Q: What does r²SCAN give for WH (space group P6$_3$/mmc, no. 194) (-4.5% biaxial strain in the (0001) plane, other dimensions held)?
A: The nearest-neighbor distance averaged over all atoms is 2.001 Å, the shortest W–neighbor distance in the first coordination shell is 2.001 Å and the first-shell W bond distance (max.) is 2.001 Å.

Q: What does PBEsol give for MgGa$_2$HfO$_6$ (space group R3, no. 146)?
A: The Hill-averaged shear modulus G$_H$ is 76.66 GPa, the Young's modulus E in the Hill approximation is 201.4 GPa, the stiffness matrix element C11 is 317.6 GPa, the stiffness matrix element C12 is 157.4 GPa and the stiffness matrix element C13 is 107.3 GPa.

Task: estimate the PBEsol result for GaAl$_3$As$_4$ (space group P3m1, no. 156).
Answer: calculated E$_g$ (direct) 1.063 eV
Experimentally, Ga0.25Al0.75As (alloy, F-43m) has a smallest direct gap of 2.42 eV (300 K, Schottky barrier photoresponse).

Task: estimate the HSE06 result for NaAg$_4$Cl$_5$ (space group I4/mmm, no. 139) (+1.5% uniaxial strain along [001]).
Answer: average volume per atom 22.2 Å³/atom

Q: What does LDA give for Ba$_3$OS$_2$ (space group P$\bar{3}$m1, no. 164) (+1.6% uniaxial strain along [1-100])?
A: The calculated bandgap energy is 1.79 eV.

Q: What does MN15 give for Cs3AuIBr (space group Imm2) (remark: doubtful: it includes the strain energy of another functional's geometry)?
A: The energy relative to the composition-weighted average of Cs$_3$AuI$_2$ and Cs$_3$AuBr$_2$ in their Immm forms is 3.519 meV atom⁻¹.

Task: estimate the PBEsol result for LaZnAs (space group P3m1, no. 156).
Answer: lowest zone-center optical phonon frequency (negative if imaginary) 67.08 cm-1

Task: estimate the rVV10 result for Sn2Te3 (space group C2/m).
Answer: calculated bandgap energy 0.00 eV